{"formula": "(110) cubic LuAg2Cd surface", "sg": "Fm-3m", "xc": "r2SCAN", "work function [eV]": 3.83}